1. amorphous InGaZnO4, O atom (bonded to 1 In, 1 Ga and 2 Zn; 3.23 Å from the defect) at an O vacancy holding one H (charge -1; as H on metal; the missing O was bonded to 1 In, 1 Ga and 1 Zn; nearest metals In at 1.5 Å, Ga at 1.6 Å, Ga at 2.6 Å, Ga at 3.5 Å and Ga at 3.6 Å): r2SCAN (remark: such values missed their lab check; a learned potential made the glass; the structure isn't a minimum in HSE06; metals trap two of the electrons, and in HSE06 such forms are almost never as stable as charge +1) quadrupole coupling C_Q of ¹⁷O -2.38 MHz, field-gradient asymmetry η 0.88